Mg2Sn3Ge3O8 (Pm)
functional: WC
remark: doubtful: the cell and its end members may not have kept one structure
energy of mixing from MgSn3O4 and MgGe3O4 in the P21/m structure: 5.157 meV/atom